crystal; case; theory; remark; result
Al substituting for Co at the coincidence interface of Si-terminated CoSi2(111) with N-terminated wurtzite AlN(000-1); Γ = 1/1.10 atoms/nm², 9:13 interface supercell, twisted by 13.9°, AlN lattice strained 0.7% and 0.7%; r2SCAN; "not checked against measurements; an idealized interface, with no sites tried inside the AlN"; impurity segregation energy at the most favourable site with respect to a substitutional lattice site in bulk CoSi2 (negative = exothermic) -2.09 eV
Cl substituting for Si at the Σ9 (221)[1-10] symmetric tilt grain boundary in fluorite CoSi2; one impurity atom per 1.27 nm²; RPBE; not checked against measurements; impurity segregation energy at the most favourable site with respect to a substitutional lattice site in bulk CoSi2 (negative = exothermic) -0.80 eV
Sn-for-Si substitution at the Ru(0001)/Si-terminated CoSi2(111) CSL interface; replacing silicon 1.0 Å away from the interface, one solute atom every 0.86 nm², ruthenium strained 2% and 2% to fit a 7:13 ratio of surface cells at 5.2° rotation; r2SCAN; "not checked against measurements; an idealized interface, with no sites tried inside the Ru"; segregation energy E_seg (zero: solute substituting in bulk CoSi2, negative: bound) 0.27 eV
substitutional Ta on the Si site at the Si-terminated CoSi2(111)/β-Si3N4(0001) coincidence interface; Γ = 1/0.49 atoms/nm², 4:1 interface supercell, twisted by 0°, Si3N4 lattice strained -1.2% and -1.2%; RPBE; "not checked against measurements; an idealized interface, with no sites tried inside the Si3N4; depends on the coverage, as the cell is narrow"; impurity segregation energy at the most favourable site with respect to a substitutional lattice site in bulk CoSi2 (negative = exothermic) -0.08 eV